First-principles data

Li3Hf9N11 [P-3m1] by DFT (r2SCAN) -> ΔE_f -1.65 eV per atom